Computed values

Formula	Symmetry	System	Theory	Result
BaMg6	Pnma	-	DFT (r2SCAN)	electrons outside the atoms per formula unit 0.30
L11 PtCu	R-3m	neutral Pt monovacancy, in the platinum-rich limit	DFT (r2SCAN)	unrelaxed formation energy 1.97 eV
Rb2Y2USe6	C2/m	-	r2SCAN+rVV10	field gradient Vzz (Rb) -4.48 ×10²¹ V/m²; field gradient's asymmetry (Rb) 0.05; quadrupole coupling size (Rb) 14.5 MHz; highest NQR line (Rb) 7.24 MHz; field gradient Vzz (Y) 1.42 ×10²¹ V/m²; field gradient's asymmetry (Y) 0.19
NdSF	P4/nmm	O on F's site, in the growth that favours it most	r2SCAN with HSE06 band edges	formation energy with Fermi level in mid gap 0.36 eV
CsCdVCl6	C2	-	r2SCAN+SOC	orbital moments (spins along [−0.23 0 1], V) -0.035 μB
YNi4Au3O12	Im-3	197Au Mössbauer spectrum	DFT (r2SCAN)	quadrupole splitting (Au) -1.28 mm/s; field gradient Vzz (Au) -12.0 ×10²¹ V/m²; field gradient's asymmetry (Au) 0.21
VCrMn2	P4/mmm	-	r2SCAN+SOC	orbital moments (spins along c, Cr) -0.015 μB; orbital moments (spins along c, Mn) 0.008 μB; orbital moments (spins along a, Cr) -0.015 μB; orbital moments (spins along a, Mn) 0.008 μB
LaCeCd2As2O2	P4mm	-	DFT (r2SCAN)	electrons per atom (filled shells, As 4p) 4.3; band centre from the valence band top (filled shells, As 4p) -2.95 eV; electrons per atom (filled shells, O 2p) 4.7; band centre from the valence band top (filled shells, O 2p) -4.52 eV